DFT results

1. ferroelectric LiNbO3 in R3c, (11-20) surface, 10.3 Å film: PBE electron affinity 3.75 eV [observed: LiNbO3 (R3c): electron affinity 1.5 eV]
2. tetragonal CrN2Ti in P4/mmm, (110) slab, 6.2 Å thick film: r2SCAN net magnetic moment 0.75 μB per atom